EAM (force field) gives Al₂MoTi₃ (P3̄m1) a bulk modulus of 104 GPa. PBEsol predicts that Sn₂Au₂InCu (R3m) has a volume of 21.8 Å³ per atom. HSE06 gives ZnRhIrTa (I4̄m2) a bulk modulus of 258 GPa. HSE06 predicts that Zn₂Pb₂S₃Te (Pm) has a calculated band gap of 2.26 eV.